Simulation summary

1. PrAcS3 (space group Pnma): r2SCAN+rVV10 shifted to the HSE06 gap refractive index at 589 nm for light polarized along a 2.67, refractive index at 589 nm for light polarized along b 2.69, refractive index n in the crystallographic c direction at λ = 589 nm 2.71
2. HfCoZn (space group Cmcm): DFT (r2SCAN) mean ε2 over 800–2500 nm (interband only, no Drude term) 27
3. tetragonal Ca6InGa (space group I4/mmm, #139): DFT (r2SCAN) average volume of calcium atoms by Bader partitioning 28.9 Å3, average volume of indium atoms by Bader partitioning 54.4 Å3, average volume of gallium atoms by Bader partitioning 49.1 Å3
4. orthorhombic Sr4AgZn3 (space group Pmm2, #25): DFT (r2SCAN) E_f -0.22 eV per atom
5. monoclinic Rb3Nb2S11 (space group P21/c, #14): hybrid DFT (HSE06) calculated min. direct gap 2.38 eV, calculated Eg (with SOC) 2.37 eV
6. hexagonal Sr7H12Cl2 (space group P-6, #174): DFT (r2SCAN) 11 component of the elastic stiffness tensor in Voigt notation 77.5 GPa, 12 component of the elastic stiffness tensor in Voigt notation 21.9 GPa, 13 component of the elastic stiffness tensor in Voigt notation 20.8 GPa, 33 component of the elastic stiffness tensor in Voigt notation 83.9 GPa, 44 component of the elastic stiffness tensor in Voigt notation 29.5 GPa
7. orthorhombic La3Mg2Pt2AuIn (space group Amm2, #38): DFT (r2SCAN) density of states at the Fermi energy 0.71 per eV per atom
8. hexagonal ZrTiZn6 (space group P-6m2, #187): DFT (r2SCAN) imaginary part of the interband dielectric function at 0.5 eV 37, imaginary part of the interband dielectric function at 0.75 eV 36, imaginary part of the interband dielectric function at 1 eV 41, imaginary part of the interband dielectric function at 1.25 eV 24, imaginary part of the interband dielectric function at 1.5 eV 26, imaginary part of the interband dielectric function at 2 eV 15
9. rhombohedral Ca2Pt6GaB (space group R-3m, #166): DFT (r2SCAN) intensity reflection coefficient at 450 nm 55 %, intensity reflection coefficient at 550 nm 53 %, intensity reflection coefficient at 633 nm 55 %, intensity reflection coefficient at 650 nm 54 %
10. monoclinic Na3Sm2TmS6 (space group C2/m, #12): DFT (r2SCAN) (remark: 4f levels left out) ΔE_hull 4 meV per atom, theoretical density 4.38 g/cc
11. Y2Pd3Si5 (space group Ibam): DFT (r2SCAN) ⟨q_Bader⟩(Y) 1.73 e, ⟨q_Bader⟩(Pd) -1.19 e, ⟨q_Bader⟩(Si) 0.02 e
12. hexagonal Ba4Au9In13 (space group P-6m2, #187): DFT (r2SCAN) bulk resistivity times mean free path along the axis where the product is largest 37.6 ×10⁻¹⁶ Ω m²